Mn2Fe2Co (R3m) / PBEsol+DMFT / largest lasting moment of a d shell in the paramagnet: 0.715 μB / largest instantaneous moment of a d shell: 2.115 μB / mass enhancement of the quasiparticles: 1.797
tetragonal CaFePN (P4/nmm, tetragonal) / PBEsol+DMFT / largest lasting moment of a d shell in the paramagnet: 0.158 μB / largest instantaneous moment of a d shell: 1.619 μB
rhombohedral Fe3Te4 (R-3, rhombohedral), Cl dopant on a Te site (ClTe) (3-fold site), substituted fraction x = 1/16 / PBEsol+DMFT / largest lasting moment of a d shell in the paramagnet: 2.095 μB / largest instantaneous moment of a d shell: 2.530 μB
ZrTiSn (I4/mmm), (100) surface, 7.9 Å film / PBEsol+DMFT / largest lasting moment of a d shell in the paramagnet: 0.799 μB / largest instantaneous moment of a d shell: 1.818 μB / mass enhancement of the quasiparticles: 1.377
trigonal ZrNi6Ge6 (P-31m, trigonal) / PBEsol+DMFT / largest lasting moment of a d shell in the paramagnet: 0.066 μB / largest instantaneous moment of a d shell: 0.985 μB
hexagonal ZrCoZn (P-62m, hexagonal) / PBEsol+DMFT / largest lasting moment of a d shell in the paramagnet: 0.256 μB / largest instantaneous moment of a d shell: 1.409 μB / mass enhancement of the quasiparticles: 1.222
tetragonal V4AgS8 (I-4m2, tetragonal), (001) face, slab thickness = 14.4 Å / PBEsol+DMFT / largest lasting moment of a d shell in the paramagnet: 1.461 μB / largest instantaneous moment of a d shell: 2.174 μB
tetragonal Ti5Te4 (I4/m, tetragonal), Mn dopant on a Ti site (MnTi) (12-fold site), Mn doping level: 20% / PBEsol+DMFT / largest lasting moment of a d shell in the paramagnet: 2.311 μB / largest instantaneous moment of a d shell: 2.800 μB
cubic V4SbSe8 (F-43m, cubic), (001) face, slab thickness = 15.3 Å / PBEsol+DMFT / largest lasting moment of a d shell in the paramagnet: 2.435 μB / largest instantaneous moment of a d shell: 2.756 μB
orthorhombic FeIr2Rh (Pmm2, orthorhombic), (110) face, slab thickness = 6.5 Å / PBEsol+DMFT (remark: not the ground state) / largest lasting moment of a d shell in the paramagnet: 2.233 μB / largest instantaneous moment of a d shell: 2.638 μB
Ca2Pd2AsP (Cm) / PBEsol+DMFT / largest lasting moment of a d shell in the paramagnet: 0.027 μB / largest instantaneous moment of a d shell: 0.674 μB / mass enhancement of the quasiparticles: 1.014
cubic Ni4AgS8 (F-43m, cubic), (001) face, slab thickness = 9.6 Å / PBEsol+DMFT / largest lasting moment of a d shell in the paramagnet: 0.197 μB / largest instantaneous moment of a d shell: 1.122 μB / mass enhancement of the quasiparticles: 1.184
monoclinic Ca2FePbO6 (P2_1/c, monoclinic) / PBEsol+DMFT (remark: not the ground state) / largest lasting moment of a d shell in the paramagnet: 3.816 μB / largest instantaneous moment of a d shell: 3.941 μB
tetragonal Co2PdNi2 (I4/mmm, tetragonal) / PBEsol+DMFT / largest lasting moment of a d shell in the paramagnet: 1.402 μB / largest instantaneous moment of a d shell: 1.800 μB / mass enhancement of the quasiparticles: 3.308
tetragonal Cr2MoAu12 (I4/m, tetragonal) / PBEsol+DMFT / largest lasting moment of a d shell in the paramagnet: 4.438 μB / largest instantaneous moment of a d shell: 4.506 μB
orthorhombic AlFe19Si12 (Amm2, orthorhombic) / PBEsol+DMFT / largest lasting moment of a d shell in the paramagnet: 1.130 μB / largest instantaneous moment of a d shell: 2.011 μB
cubic Mn7Fe (Fm-3m, cubic) / PBEsol+DMFT / largest lasting moment of a d shell in the paramagnet: 0.582 μB / largest instantaneous moment of a d shell: 2.104 μB
V2GaC MAX phase, Sb dopant on a Ga site (Sb_Ga), substituted fraction x = 1/8 / PBEsol+DMFT / largest lasting moment of a d shell in the paramagnet: 0.161 μB / largest instantaneous moment of a d shell: 1.805 μB
trigonal NiRe2O8 (P-3m1, trigonal), freestanding sheet, thickness of 2 layers / PBEsol+DMFT / largest lasting moment of a d shell in the paramagnet: 1.815 μB / largest instantaneous moment of a d shell: 1.878 μB
A15 V3Si / PBEsol+DMFT / largest lasting moment of a d shell in the paramagnet: 0.308 μB / largest instantaneous moment of a d shell: 1.871 μB / mass enhancement of the quasiparticles: 1.306
cubic CoFe (Pm-3m, cubic), Be dopant on a Fe site (BeFe), substituted fraction x = 1/16 / PBEsol+DMFT / largest lasting moment of a d shell in the paramagnet: 2.338 μB / largest instantaneous moment of a d shell: 2.639 μB
CrN2 (P-6m2) / PBEsol+DMFT / largest lasting moment of a d shell in the paramagnet: 0.000 μB / largest instantaneous moment of a d shell: 1.814 μB
CoWP2 (P63/mmc), (11-20) surface, 4.9 Å film / PBEsol+DMFT / largest lasting moment of a d shell in the paramagnet: 0.251 μB / largest instantaneous moment of a d shell: 1.380 μB / mass enhancement of the quasiparticles: 1.266
trigonal HfTiSnS6 (P3m1, trigonal) / PBEsol+DMFT / largest lasting moment of a d shell in the paramagnet: 0.000 μB / largest instantaneous moment of a d shell: 1.417 μB
Ti3VC2N2 (P4/mmm), W substituting for V, 1 in 4 / PBEsol+DMFT / largest lasting moment of a d shell in the paramagnet: 0.325 μB / largest instantaneous moment of a d shell: 1.785 μB
triclinic MnVP2O8F2 (P-1, triclinic) / PBEsol+DMFT / largest lasting moment of a d shell in the paramagnet: 3.921 μB / largest instantaneous moment of a d shell: 4.003 μB
trigonal Cr3Ta2NbC6 (P3m1, trigonal), Si dopant on a C site (SiC) (site 5 of 6), substituted fraction x = 1/24 / PBEsol+DMFT / largest lasting moment of a d shell in the paramagnet: 1.321 μB / largest instantaneous moment of a d shell: 2.229 μB
monoclinic Cu2RhSe4 (P2/m, monoclinic) / PBEsol+DMFT / largest lasting moment of a d shell in the paramagnet: 0.047 μB / largest instantaneous moment of a d shell: 1.189 μB / mass enhancement of the quasiparticles: 1.015
trigonal ZrNiCuAl (P-3m1, trigonal) / PBEsol+DMFT / largest lasting moment of a d shell in the paramagnet: 0.059 μB / largest instantaneous moment of a d shell: 1.022 μB
tetragonal NbCrPt6 (P4/mmm, tetragonal) / PBEsol+DMFT / largest lasting moment of a d shell in the paramagnet: 4.046 μB / largest instantaneous moment of a d shell: 4.178 μB
Li2AgMnCl6 (P1) / PBEsol+DMFT / largest lasting moment of a d shell in the paramagnet: 4.183 μB / largest instantaneous moment of a d shell: 4.267 μB
cubic Ni7Si (Fm-3m, cubic), Al dopant on a Si site (AlSi), substituted fraction x = 1/4 / PBEsol+DMFT / largest lasting moment of a d shell in the paramagnet: 0.257 μB / largest instantaneous moment of a d shell: 1.048 μB